Simulation summary

Crystal; Symmetry; Case; Method; Remark; Computed E_gap [eV]
Cd8SSe4Te3; P3m1; +0.5% biaxial strain in the (0001) plane; GGA-PBE; doubtful: the gap is so narrow that the bands may be crossed or inverted; 0.0